Within SevenNet-0 (machine-learned potential), Ti2CAs (space group R-3m) (remark: doubtful: it relaxed to a cell whose proportions differ from the given one's by over 8%) is found to have a compression modulus of 152 GPa. hexagonal Hf₂PbC (hafnium lead carbide) (space group No. 194) (+1.5% equibiaxial strain in (0001)) was studied in DFT (r2SCAN), where its V/N equals 18.3 Å³/atom. rhombohedral TiZrSnSe₆ (space group No. 146) was studied in r²SCAN+rVV10 (remark: without LO-TO splitting), where its highest-frequency Γ mode without LO–TO splitting equals 268 cm-1. Within DFT (r2SCAN), stannite Cu₂CdSnTe₄ is found to have a ΔH_f of -0.27 eV atom⁻¹. Within r²SCAN+D3(BJ), tetragonal Ba₂AlO₃Cl (space group No. 129) is found to have a ΔH_f of -3.08 eV atom⁻¹. tetragonal MgNa₂SiSe₄ (space group No. 121) (same cell size and shape as MgAg₂SiSe₄) was studied in DFT-PBEsol, where its computed bandgap equals 1.85 eV. triclinic AuPSe₂ (space group No. 1) was studied in HSE06+D3(BJ), where its electronic density of states near the Fermi level (within about 0.4 eV) equals 0.088 states/eV per atom. GaNbO4 (space group I-4) (on the lattice of GaVO4) was studied in DFT (r2SCAN), where its computed min. direct gap equals 5.335 eV.